## amorphous Al2O3 between Mo(110) electrodes with 6.2 more O per nm², Mo atom (bonded to 1 Si at 2.50 Å and 12 Mo at 2.68 to 3.14 Å; bonded to the added Si; 2.3 Å into the electrode from the electrode's outer plane) at Si on Mo's site (0.3 Å into the electrode from the electrode's outer plane) in a stack
PBEsol ΔSCF on r²SCAN geometries results
remark: atoms' shifts narrowly missed their lab check; one small model of the interface; the stack has a lower, rebuilt form
Mo 3d5/2 BE (vs. EF, calibrated to one measured line): 227.97 eV
Mo 3d XPS chemical shift from the mean line of the electrode interior in the defect-free stack: -0.16 eV
Mo 3d ΔBE (initial-state part, ref. mean BE inside the electrode without the defect): -0.18 eV
screening contribution to the Mo 3d binding-energy shift, referenced to the average inside the electrode of the defect-free stack: 0.02 eV

## fluorinated bixbyite In2O3(111) at a bridging F coverage of 3.4 nm⁻², Mo atom (in F5Mo; bonded to 5 F, and to O of the surface) of reacted MoF6 (split into F5MoO (with O from the slab, on In) and F (on In)), at a coverage of 0.56/nm²
r²SCAN ΔSCF on r²SCAN+rVV10 geometries results
remark: its lab check passed, but had no case like this; its calibration, in a metal, may not carry over; other products may be lower; less sure, as electrons probably drifted into a level that the hole pulls down; functionals disagree widely; less sure for a transition metal in a compound
Mo 3d5/2 core-level binding energy (CLBE, from the surface's pre-adsorption vacuum level, aligned to one measured peak): 239.44 eV

## clean Mo(110), surface Mo atom (bonded to 10 Mo, and to W and 2 Cl of the adsorbate; 0.1 Å above the adsorbate-free surface's top heavy atom) beside intact adsorbed WOCl4, at a coverage of 0.89/nm²
r²SCAN ΔSCF on r²SCAN+rVV10 geometries results
remark: its lab check passed, but had no case like this; partly dissociated, with a bond stretched by over 18%; at best metastable, as a reacted form is lower
Mo 3d5/2 core-level binding energy relative to EF (calibrated against one experimental peak): 227.94 eV
Mo 3d5/2 core-level shift with respect to the substrate line: 0.04 eV
initial-state contribution to the Mo 3d5/2 core-level shift relative to the substrate peak: 0.11 eV
screening component of the substrate-referenced molybdenum 3d5/2 binding-energy shift: -0.07 eV

## amorphous Al2O3 with 7.2 OH per nm², Mo atom (bonded to 4 N) of intact adsorbed Mo(NtBu)2(NMe2)2, coverage 0.45 per nm²
r²SCAN ΔSCF on r²SCAN+rVV10 geometries results
remark: its lab check passed, but had no case like this; one small patch, and a learned potential made the glass; the surface is metastable, as it has a lower form; its calibration, in a metal, may not carry over; at best metastable, as a reacted form is lower; a bond of the surface opens; less sure for a transition metal in a compound
Mo 3d5/2 core-level binding energy (CLBE, from the surface's pre-adsorption vacuum level, aligned to one measured peak): 235.87 eV